Calculations on the Se–Te complex (Se_Si–Te_Si) in diamond cubic silicon (most favourable atomic arrangement for each defect charge) with HSE06 yield a transition level above the valence band top at a hydrostatic volume change of -1.5% (+2/+1) of 0.747 eV, a transition level above the valence band top at a hydrostatic volume change of +1.5% (+2/+1) of 0.768 eV, a transition level above the valence band top at -2% biaxial strain in the (001) plane in the most favourable orientation (+2/+1) of 0.597 eV, a transition level above the valence band top at +2% biaxial strain in the (001) plane in the most favourable orientation (+2/+1) of 0.555 eV, a transition level above the valence band top at -1% strain under uniaxial stress along [110] in the most favourable orientation (+2/+1) of 0.684 eV and a transition level above the valence band top at +1% strain under uniaxial stress along [110] in the most favourable orientation (+2/+1) of 0.733 eV. Calculations on intact adsorbed phenol on bare NiAl(110) (coverage 1.08 per nm²) with r2SCAN on r2SCAN+rVV10 geometries yield a work function with the adsorbate of 4.01 eV.